Calculated properties

PBEsol gives a neutral V_Ta center in FTa2 in Fmmm (36 atoms per supercell) a mean outward shift of the defect site's first shell of neighbours of 0.122 Å and a largest shift of a host atom of 0.371 Å.

PBE predicts that a neutral V_Pt center in Pd2Pt in I4/mmm (27 atoms per supercell) has a mean outward shift of the defect site's first shell of neighbours of -0.049 Å and a largest shift of a host atom of 0.065 Å.

PBEsol gives a neutral V_O center (next to 1 Hf and 2 Zr) in HfO8TiZr2 in Immm (36 atoms per supercell) a mean outward shift of the defect site's first shell of neighbours of 0.002 Å and a largest shift of a host atom of 0.073 Å.

PBEsol gives a neutral Ga vacancy (site 1 of 2) in InGa2AlSe6 in R3 (30-atom cell) a mean outward shift of the defect site's first shell of neighbours of -0.010 Å and a largest shift of a host atom of 0.352 Å.

rev-vdW-DF2 predicts that a neutral V_B center (site 1 of 3) in AlB3N4 in Pm (32 atoms per supercell) has a mean outward shift of the defect site's first shell of neighbours of 0.206 Å and a largest shift of a host atom of 0.492 Å.

LDA predicts that a neutral V_N center (site 2 of 8) in GeN4Si2 in Pm (28 atoms per supercell) has a mean outward shift of the defect site's first shell of neighbours of -0.076 Å and a largest shift of a host atom of 0.415 Å.

PBEsol gives a neutral Al vacancy in InAlN2 in P3m1 (36-atom cell) a mean outward shift of the defect site's first shell of neighbours of 0.353 Å and a largest shift of a host atom of 0.400 Å.

PBE gives a neutral V_O center (next to 3 Sn) in HfO4Sn in Pmn21 (24 atoms per supercell) a mean outward shift of the defect site's first shell of neighbours of -0.031 Å and a largest shift of a host atom of 0.210 Å.

PBEsol gives a neutral V_Si center (next to 4 Sn) in ordered Sn0.6Si0.4 in R-3m (30 atoms per supercell) a mean outward shift of the defect site's first shell of neighbours of -0.484 Å and a largest shift of a host atom of 1.834 Å.

PBE predicts that a neutral V_Sn center (site 1 of 2) in ordered Sn0.75Si0.25O2 in C2/m (36 atoms per supercell) has a mean outward shift of the defect site's first shell of neighbours of 0.078 Å and a largest shift of a host atom of 0.383 Å.

PBE gives a neutral Ag vacancy in AgPb in Pm-3m (32-atom cell) a mean outward shift of the defect site's first shell of neighbours of -0.038 Å and a largest shift of a host atom of 0.038 Å.

PBE+D3(BJ) predicts that a neutral V_S center (site 3 of 7) in ordered WS1.75Te0.25 in P3m1 (36 atoms per supercell) has a mean outward shift of the defect site's first shell of neighbours of -0.028 Å and a largest shift of a host atom of 0.033 Å.

PBE+D3(BJ) gives a neutral Te vacancy in W2S3Te in P3m1 (24-atom cell) a mean outward shift of the defect site's first shell of neighbours of -0.090 Å and a largest shift of a host atom of 0.122 Å.

PBE predicts that a neutral Br vacancy in rock-salt LiBr in Fm-3m (54-atom cell) has a mean outward shift of the defect site's first shell of neighbours of -0.044 Å and a largest shift of a host atom of 0.044 Å.

PBEsol predicts that a neutral V-on-Hf antisite in Hf2TiVO8 in P2/m (24-atom cell) has a mean outward shift of the defect site's first shell of neighbours of -0.118 Å and a largest shift of a host atom of 0.143 Å.

PBEsol gives a neutral V_N center (site 6 of 8) in ordered Ge1.5Si1.5N4 in Pm (28 atoms per supercell) a mean outward shift of the defect site's first shell of neighbours of -0.052 Å and a largest shift of a host atom of 0.193 Å.

PBEsol gives a neutral V_Si center (site 4 of 8) in ordered Ge0.2Si0.8 in R3m (40 atoms per supercell) a mean outward shift of the defect site's first shell of neighbours of -0.358 Å and a largest shift of a host atom of 0.780 Å.

PBE+D3(BJ) gives a neutral V_Se center (site 1 of 3) in Ga2In2SSe3 in P3m1 (+1% biaxial strain in the (0001) plane of the ordered structure, 32-atom supercell) a mean outward shift of the defect site's first shell of neighbours of -0.271 Å and a largest shift of a host atom of 0.279 Å.

PBE gives a neutral V_N center (site 3 of 8) in GeN4SiSn in Pm (28 atoms per supercell) a mean outward shift of the defect site's first shell of neighbours of 0.021 Å and a largest shift of a host atom of 0.065 Å.

r²SCAN predicts that a neutral V_Hg center in HgSTeZn in P3m1 (36 atoms per supercell) has a mean outward shift of the defect site's first shell of neighbours of -0.137 Å and a largest shift of a host atom of 0.253 Å.

LDA gives a neutral V_Ga center (next to 4 P) in AlAsGa2P2 in P3m1 (24 atoms per supercell) a mean outward shift of the defect site's first shell of neighbours of -0.162 Å and a largest shift of a host atom of 0.237 Å.

PBE predicts that a neutral V_Si center (site 2 of 3) in C4Si3Ta in P3m1 (32 atoms per supercell) has a mean outward shift of the defect site's first shell of neighbours of 0.198 Å and a largest shift of a host atom of 0.219 Å.

PBE predicts that a neutral V_B center (site 2 of 3) in hP12-tungsten diboride (48 atoms per supercell) has a mean outward shift of the defect site's first shell of neighbours of -0.053 Å and a largest shift of a host atom of 0.053 Å.

PBE predicts that a neutral Si-on-Ni antisite in FeNiSi4 in R-3m (24-atom cell) has a mean outward shift of the defect site's first shell of neighbours of 0.115 Å and a largest shift of a host atom of 0.116 Å.

PBEsol predicts that a neutral P_In center in CuAu-ordered In0.5Ga0.5P in P-4m2 (32 atoms per supercell) has a mean outward shift of the defect site's first shell of neighbours of -0.111 Å and a largest shift of a host atom of 0.130 Å.

PBE+D3(BJ) predicts that a neutral V_Nb center (site 2 of 2) in Nb3S8Sn in Imm2 (24 atoms per supercell) has a mean outward shift of the defect site's first shell of neighbours of -0.168 Å and a largest shift of a host atom of 1.208 Å.

PBE+D3(BJ) gives a neutral V_Mo center in MoSTe in P-3m1 (-0.8% biaxial strain in the (0001) plane of the ordered structure, 24-atom supercell) a mean outward shift of the defect site's first shell of neighbours of -0.067 Å and a largest shift of a host atom of 0.151 Å.

PBE predicts that a neutral V_Ba center in ThCr2Si2-type As2BaRu2 (25 atoms per supercell) has a mean outward shift of the defect site's first shell of neighbours of -0.019 Å and a largest shift of a host atom of 0.143 Å.

PBE predicts that a neutral V_O center (site 1 of 6) in Ba2O9SrTi3 in Pmm2 (30 atoms per supercell) has a mean outward shift of the defect site's first shell of neighbours of 0.108 Å and a largest shift of a host atom of 0.241 Å.

PBE gives a neutral V_Si center (site 2 of 3) in GeSi5 in I-4m2 (30 atoms per supercell) a mean outward shift of the defect site's first shell of neighbours of -0.255 Å and a largest shift of a host atom of 0.340 Å.

PBE predicts that a neutral Hg_Te center (next to 1 Cd and 3 Hg) in ordered Cd0.5Hg0.5Te in R3m (28 atoms per supercell) has a mean outward shift of the defect site's first shell of neighbours of 0.144 Å and a largest shift of a host atom of 0.451 Å.

r²SCAN gives a neutral V_Ta center in Cu3Au-type Ir3Ta (32 atoms per supercell) a mean outward shift of the defect site's first shell of neighbours of -0.014 Å and a largest shift of a host atom of 0.014 Å.